[hybrid DFT (HSE06)] rubidium beryllium chloride (Rb3BeCl5) in I4/mcm: computed energy gap = 6.62 eV
[DFT (r2SCAN)] intermetallic RhPdCu in Pmmn: computed energy gap = 0.00 eV
[hybrid DFT (HSE06)] Sb2TeS5 in Cmcm: computed energy gap = 0.68 eV
[hybrid DFT (HSE06)] alpha1-Cr2P2O7 in C2/c: computed energy gap = 4.18 eV
[hybrid DFT (HSE06)] BaSeS3 in P2_1/m: computed energy gap = 2.00 eV
[hybrid DFT (HSE06)] Ce2Br5Cl in Pm: computed energy gap = 4.38 eV
[hybrid DFT (HSE06)] K2MnU2S6 in C2/m: computed energy gap = 2.09 eV
[hybrid DFT (HSE06)] cesium strontium iridium hydride (CsSrIrH6) in P312: computed energy gap = 3.74 eV